First-principles data

## OH-terminated Cu2O(100) (5.6 bridging groups per nm², a model for native Cu oxide) relative to OH-terminated amorphous SiO2 (4.1 groups per nm²), initial uptake of MoCl5 after the inhibitor butanethiol (100 Pa; a layer with a one-molecule gap in each cell wherever it stays), precursor gas at 10 Pa
transition-state theory on HSE06-D3(BJ)//r2SCAN+rVV10 (no better than guessing on published processes) results
remark: r2SCAN+rVV10 missed its lab check on sticking probabilities; first steps on ideal surfaces, not a film's selectivity; one patch of a glass that a learned potential made; the limits are for a further step that takes 1 s or no time; the slab has a lower form; this approach missed its lab check on selectivity; uptake on SiO2 may be too low; uptake on oxidised Cu may be too low
lower limit of log10 of the uptake rate on oxidised Cu over that on SiO2 at 250 °C: -1.3
upper limit of log10 of the uptake rate on oxidised Cu over that on SiO2 at 250 °C: 0.3

## Magnéli phase tetratitanium heptoxide
rev-vdW-DF2 results
remark: not checked against measurements; open d shells are described poorly without a U
heat of formation at 298 K from solid titanium and O2 gas at 1 bar, with harmonic phonons: -3.152 eV/atom

## gas-phase dissociation SiF3(hfac)⁻ → SiF2(hfac) + F⁻, hfac: hexafluoroacetylacetonato
ωB97M-V//ωB97X-D3(BJ) results
remark: not checked against measurements
dissociation energy (T = 0 K): 3.92 eV

## ethylenediamine-assisted hydrolysis of the Si–N bond in the silicon nitride cluster model Si(NHSiH3)3-NH2 in aqueous solution, microsolvated by 3 extra waters, 1 mol/L etchant, associative route
ωB97M-V/SMD//B3LYP-D4 results
remark: this method missed its lab check
relative electronic energy of the pre-reactive complex (separated reactants set to zero): -46.3 kJ/mol
ΔE_elec of TS1 (Si–O formation, H transfer) vs. separated reactants: -8.6 kJ/mol
ΔE_elec of the first intermediate (adduct) vs. separated reactants: -28.4 kJ/mol
TS2 electronic energy (H transfer, vs. free reactants): -11.9 kJ/mol
electronic energy ΔE of intermediate 2 (adduct) referenced to the free reactants: -70.3 kJ/mol
electronic energy of the third saddle point (Si-N breaking) relative to the separated-reactant limit: -62.8 kJ/mol

## free-standing (001) slab of polar orthorhombic (Pca21) HfO2 with 6 cation layers, polar axis along c, under -3% biaxial strain, 1 OH⁻ adsorbed on the positive surface and 1 H⁺ on the negative surface per 25 Å² cell
r2SCAN on r2SCAN+rVV10 geometries results
remark: not checked against measurements; sensitive to the arrangement of H
ΔE_vac (P+ surface minus P− surface): -0.60 eV

## vapor-phase ligand metathesis of MoO2Br2 with BCl3 giving MoO2BrCl and BBrCl2
CCSD(T)//ωB97X-D3(BJ) results
remark: not checked against measurements
ΔHr(T = 298 K): 16.7 kJ/mol

## the reaction N2* → 2 N* on Ir(111) precovered with 3.9 NH per nm², 1.03 nm² cell
RPBE//rev-vdW-DF2 results
remark: the barrier may be far too high, as the path may not begin at the reactant's lowest pose; counts from the reactant's rearranged layer; the top may be too high, as its layer is in a higher form than the reactant's; the search may have missed a lower arrangement of the layer
transition-state level on the energy profile, with the gas-phase reactant as zero: 3.13 eV
ΔEa,app (covered − clean), with gas-phase reference states: 0.55 eV

## Al-doped wurtzite Ga0.75Sc0.25N with Al on 16.7% of cation sites, stress-free, Ga28Sc12Al8N48 SQS supercell, one configuration
r2SCAN+rVV10 results
cell volume per cation: 23.65 Å^3
c/a: 1.581
internal parameter u averaged over the cell: 0.3851

## Ti in place of one Al atom 4.2 Å below the Al/Ni-terminated NiAl(110) surface
RPBE on rescaled rev-vdW-DF2 geometries results
remark: the same calculation in rev-vdW-DF2 missed its lab check on pure metals
Ti_Al defect formation energy with chemical potentials from solid Ti and solid Al: 0.42 eV

## monoclinic (P21/c) ZrO2 with Ga on 6.25% of the cation sites and Ta on 6.25% of the cation sites, stress-free, one quasi-random Zr28Ga2Ta2O64 cell
DFT (r2SCAN) results
tr(ε^S)/3 (static, relative): 20.5
smallest principal component of the clamped static dielectric tensor: 17.0
intermediate principal component of the static permittivity tensor (clamped): 21.5
maximum principal static dielectric constant, strain-clamped: 23.2

## zinc-blende InAs in F-43m, interstitial Zn
HSE06 + a hydrogenic model with r2SCAN's band mass results
remark: a lower state may be missing; spin-orbit coupling matters here, and is left out; this method missed its lab check
ε(2+/+) − Ev: 0.42 eV
Ec − ε(2+/+): 0.01 eV
ε(+/0) − Ev: 0.43 eV
Ec − ε(+/0): 0.00 eV

## clean Si-Co-Si trilayer-terminated CoSi2(111), O atom (bonded to H and Si, and to Si of the surface) of intact adsorbed SiMe3(OH), coverage 0.91 × 10¹⁴ cm⁻²
PBEsol ΔSCF on r2SCAN+rVV10 geometries results
remark: not checked against measurements
core-level O 1s binding-energy shift (relative to O bonded to H and Si in gaseous SiMe3(OH), after adding the adsorbate-free surface's work function): 0.31 eV